Calculated properties

| Crystal | Space group | Functional | Formation energy [eV per atom] |
|---|---|---|---|
| PtCu intermetallic | I4_1/amd, tetragonal | PBEsol | -0.1 |